Simulation summary

## SrIr2B2 (space group Fddd), r2SCAN-relaxed structure, a < b < c
r2SCAN results
v_F (Fermi-surface average): 4.74 ×10⁵ m/s

## Y2Zn17 (space group R-3m), structure optimized with r2SCAN
LAK results
v_F (Fermi-surface average): 7.96 ×10⁵ m/s

## AuCu3-type YTl3 (space group Pm-3m), structure optimized with r2SCAN
r2SCAN results
v_F (Fermi-surface average): 10.1 ×10⁵ m/s

## MoCoB (space group Pnma), r2SCAN structure, axes b < a < c
LAK results
v_F (Fermi-surface average): 2.82 ×10⁵ m/s

## La3TiSb5 (space group P63/mcm), r2SCAN structure
r2SCAN results
remark: without dispersion, so weakly bound layers or chains may lie too far apart
v_F (Fermi-surface average): 6.63 ×10⁵ m/s

## Nb5Pt3O (space group P6_3/mcm), structure optimized with r2SCAN
r2SCAN+SOC results
v_F (Fermi-surface average): 2.90 ×10⁵ m/s

## AuSn2 (space group Pbca), r2SCAN structure, axes a < b < c
LAK results
v_F (Fermi-surface average): 6.12 ×10⁵ m/s

## HfOsGe (space group P-62m), structure optimized with r2SCAN
r2SCAN results
v_F (Fermi-surface average): 5.64 ×10⁵ m/s

## BaMg4Si3 (space group P4/mmm), structure optimized with r2SCAN
PBEsol results
v_F (Fermi-surface average): 4.54 ×10⁵ m/s

## C14 ZrOs2, structure optimized with r2SCAN
r2SCAN results
v_F (Fermi-surface average): 2.95 ×10⁵ m/s

## La3Al (space group Pm-3m), r2SCAN structure
LAK results
remark: the lattice has imaginary phonons at 295 K in one or more functionals
v_F (Fermi-surface average): 4.02 ×10⁵ m/s

## Hf2PdH2 (space group I4/mmm), structure optimized with r2SCAN
r2SCAN results
v_F (Fermi-surface average): 4.45 ×10⁵ m/s

## Li2BaMg2Ge2 (space group R-3m), structure optimized with r2SCAN
LAK results
remark: its Fermi surface is small, so slight doping could change this greatly
v_F (Fermi-surface average): 2.49 ×10⁵ m/s

## BaZn2 (space group C2/c), r2SCAN-relaxed structure, c < b < a
HSE06 results
remark: in the main functional it relaxed into a higher symmetry
v_F (Fermi-surface average): 6.18 ×10⁵ m/s

## NbCoSi (space group Pnma), relaxed using the r2SCAN functional, b the shortest axis and c the longest
r2SCAN results
v_F (Fermi-surface average): 2.43 ×10⁵ m/s

## LaTiGe3 (space group P6_3/mmc), structure optimized with r2SCAN
LAK results
v_F (Fermi-surface average): 5.40 ×10⁵ m/s

## NiCuSb2 (space group P-3m1), r2SCAN structure
LAK results
v_F (Fermi-surface average): 9.28 ×10⁵ m/s

## RhIn3 (space group P4_2/mnm), structure optimized with r2SCAN
HSE06 results
v_F (Fermi-surface average): 6.73 ×10⁵ m/s

## Li5In4 (space group P-3m1), structure optimized with r2SCAN
LAK results
v_F (Fermi-surface average): 10.7 ×10⁵ m/s

## Nb5Pd4As4 (space group I4/m), structure optimized with r2SCAN
r2SCAN results
v_F (Fermi-surface average): 3.12 ×10⁵ m/s

## fcc potassium, structure optimized with r2SCAN
PBEsol results
v_F (Fermi-surface average): 7.88 ×10⁵ m/s

## TaGe2 (tantalum digermanide) (space group P6_222), structure optimized with r2SCAN
LAK results
v_F (Fermi-surface average): 5.37 ×10⁵ m/s

## Lu6MoSb2 (space group P-62m), structure optimized with r2SCAN
r2SCAN results
remark: without dispersion, so weakly bound layers or chains may lie too far apart
v_F (Fermi-surface average): 2.51 ×10⁵ m/s

## ScNiGe (space group Pnma), r2SCAN structure, axes b < a < c
LAK results
v_F (Fermi-surface average): 4.40 ×10⁵ m/s